interstitial H in amorphous InGaZnO4 (cooling rate of 3 × 10¹² K/s), realization no. 7 of the 168-atom cell by HSE06 (relaxed in HSE06) + transition-state theory with r2SCAN prefactors (remark: a learned potential made the glass; the activation energy is too high, to judge by measurements) → effective activation energy of defect diffusion, charge state +1, 100 to 400 °C 0.99 eV, log₁₀(D₀ / cm² s⁻¹) for charge state +1, 100–400 °C -1.5
V_O in a-In-Ga-O (In:Ga = 1:5), realization no. 1 of the 180-atom cell by r2SCAN + transition-state theory (remark: a learned potential made the glass; not checked against measurements) → effective activation energy of defect diffusion, charge state +2, 100 to 400 °C 1.56 eV, log₁₀(D₀ / cm² s⁻¹) for charge state +2, 100–400 °C -1.6
oxygen vacancy in amorphous Ga2O3, realization no. 2 of the 180-atom cell by HISS + transition-state theory with r2SCAN prefactors (remark: a learned potential made the glass; not checked against measurements) → effective activation energy of defect diffusion, charge state +2, 100 to 400 °C 1.81 eV, log₁₀(D₀ / cm² s⁻¹) for charge state +2, 100–400 °C -2.1